Pb2GeSiO8 (space group I-4) by DFT-PBEsol => calculated band gap 0.0 eV